According to PBEsol, CaNiIn4 [Cmcm] has a bulk modulus of 63 GPa.